DFT results

Formula, Space group, Case, Functional, Remark, Result
TiCo2Al5, P2/m, -, r2SCAN meta-GGA, -, heat of formation -0.17 eV atom⁻¹
Cu2Mo2O7, P-1, -, HSE06 hybrid DFT, without LO-TO splitting, highest Γ-point phonon frequency 984 cm-1
Au2CdSiSe3Te, Cm, at 0.5 GPa, DFT (PBEsol), -, mass per unit volume 7.539 g cm⁻³; average nearest-neighbor distance ⟨dNN⟩ 2.436 Å; Au-site bond length averaged over the 4 nearest neighbours 2.669 Å
MoSnS2Te2, P-3m1, -, rev-vdW-DF2, doubtful, electronic DOS in a window of about ±0.2 eV centered on the Fermi energy 0.621 states/eV per atom